Computed values

DFT (PBEsol) run on Cu3AgI4 in P-43m finished: atomic volume = 28 Å3/atom
DFT-LDA run on VNbC2 in P-6m2, neutral Nb monovacancy, 36-atom cell, from the pure elements (remark: doubtful: it includes the strain energy of another functional's geometry) finished: formation energy = 4.1 eV
SCAN run on BeZnO2 in I-42d, (110) surface plane, 9.0 Å film finished: computed electronic band gap = 3.2 eV
PBE+D3(BJ) run on HfTiSSe3 in P3m1, neutral Ti interstitial, 24-atom cell finished: largest displacement of a host atom = 0.118 Å
DFT (r2SCAN) run on MnFeCo3Ni3 in P4mm finished: unit-cell edge length a = 3.533 Å, cell length c = 7.154 Å
DFT (PBE) run on marcasite-type RuSb2, neutral Ru on the Sb site, under +0.8% of biaxial strain in the (001) plane, 24-atom cell finished: average outward displacement of the defect's nearest neighbors = -0.164 Å, largest displacement of a host atom = 0.284 Å
DFT (PBEsol) run on Ni2GaBi in Pmc21, (010) surface plane, 6.0 Å film finished: average nearest-neighbor distance ⟨d_NN⟩ = 2.417 Å, z_max − z_min of the slab's atomic positions = 5.197 Å, closest atom–atom distance = 2.319 Å
RPBE+D3(BJ) run on ordered Hg0.5Zn0.5Te in P3m1, (11-20) surface plane, 8.9 Å film (remark: doubtful: it includes the strain energy of another functional's geometry) finished: γ_surf = 0.5 J/m^2
DFT (PBEsol) run on Al2GaP2As in P3m1 finished: unit-cell edge length a = 3.912 Å, cell length c = 9.578 Å, ρ = 3.408 g/cm³, average nearest-neighbor distance ⟨d_NN⟩ = 2.378 Å, closest atom–atom distance = 2.358 Å
PET-MAD-S 1.6 (machine-learned potential) run on Zr2InC MAX phase in P63/mmc, neutral Zr interstitial, 32-atom cell, from the pure elements finished: formation energy = 3.4 eV
DFT (PBEsol) run on Sc2BiO4Br in P4/mmm finished: compression modulus = 102 GPa
MACE-MPA-0 (machine-learned potential) run on W3MoSi8 in Cmmm finished: compression modulus = 294 GPa